Task: estimate the DFT-HSE06 result for CaSrO$_{2}$ (space group R$\bar{3}$m) (superlattice, 1/1 stacking).
Answer: calculated band gap 4.9 eV